HSE06 hybrid DFT gives Co2AlGe (Fm-3m) a calculated energy gap of 0.00 eV.
GGA-PBEsol predicts that tetragonal Ni9ZnBi2 (P4/mmm) has an elastic tensor component C13 of 143.5 GPa, an elastic tensor component C33 of 225.6 GPa, an elastic tensor component C44 of 88.47 GPa, a largest atomic spin magnetic moment of 0.219 Bohr magnetons, a ν_H of 0.322 and a polycrystalline longitudinal sound velocity of 4.900 km/s.
vdW-DF-cx gives RuBi4Br2 (I4/m) (+3% biaxial strain in the (110) plane, other dimensions held) an electron band mass of 0.77 m_e.
r2SCAN meta-GGA predicts that delafossite AgScO2 has a hole eff. mass (directional harmonic avg.) of 0.723 m_e, an isotropic shear modulus μ (Hill approximation) of 39.66 GPa, an E_VRH of 108.5 GPa, an elastic tensor component C11 of 217.2 GPa and an elastic tensor component C12 of 69.25 GPa.